Calculated properties

GGA-PBEsol run on orthorhombic BaMnSTe (Pmm2, No. 25) finished: calculated bandgap energy = 0.0 eV
EAM (force field) run on orthorhombic PtAu4 (Immm, No. 71) finished: V/N = 17 Å³/atom
PBEsol+SOC run on HfWSe4, sheet (remark: doubtful) finished: work function = 4.9 eV
r²SCAN run on orthorhombic TaMoW2 (Pmmm, No. 47) finished: V/N = 16 Å³/atom
PW91 run on In2GaAlN4 (I-4) finished: E_f = -0.6 eV/atom
optB88-vdW run on tetragonal NaLuO2 (I41/amd, No. 141), +1.5% equibiaxial strain in (001) finished: V/N = 13 Å³/atom
MACE-MPA-0 (machine-learned potential) run on orthorhombic Hf2ZrSnO8 (Pmm2, No. 25) (remark: without LO-TO splitting) finished: ω_max(Γ) = 658 cm-1
r²SCAN run on rhombohedral Ga3AlO6 (R3, No. 146), +1.6% equibiaxial strain in (0001) finished: reciprocal of the direction-averaged inverse hole effective mass = 1.708 m_0, direction-averaged in-plane stress σ_ip (positive for tension) = 8.201 GPa
r²SCAN run on rock salt potassium fluoride, +2.4% biaxial strain parallel to (001), zero out-of-plane strain finished: lowest optical-branch frequency at the BZ center (negative for an imaginary mode) = 161.9 cm-1
r²SCAN run on cubic CoCuIr4O8 (F-43m, No. 216) finished: net magnetic moment μ = 0.3 μB/atom
r²SCAN run on monoclinic In5AlP6 (Cm, No. 8), uniaxially strained by +1.5% along [001] finished: reciprocal of the direction-averaged inverse hole effective mass = 0.214 m_0, strain energy = 1.132 meV atom⁻¹, σ_uniaxial (tensile > 0) = 1.013 GPa
SevenNet-l3i5 (machine-learned potential) run on monoclinic ZrSnS4 (Pc, No. 7) finished: E_f = -0.8 eV/atom